Br5 Ca4 Sb1 (Cmmm, orthorhombic), temperature: 300, bands: hse06, carriers: holes, doping: 19 / AMSET (r2SCAN's bands fitted to HSE06's, with spin-orbit coupling) / AMSET-calculated hole mobility μh at 300 K: 12 cm² V⁻¹ s⁻¹ / hole mobility μh at 300 K along the second-highest-mobility axis (AMSET): 14 cm² V⁻¹ s⁻¹ / POP share of the total hole scattering rate at 300 K (pure crystal): 99 % / 1/τ_POP (holes, pure crystal, 300 K): 235.7 per ps / μp from AMSET at 300 K and 10¹⁹ holes/cm³: 22 cm² V⁻¹ s⁻¹ / σ (p = 10¹⁹ cm⁻³, 300 K, AMSET): 36 S/cm
Gd4 Mg1 Ru1 (F4̄3m, cubic) / r²SCAN / site magnetic moment (max.): 7.53 μB / μ_0M_s: 2.16 T / absolute value of the spin polarization at EF: 36 % / energy change from FM to the most stable non-FM ordering: 13 meV per magnetic atom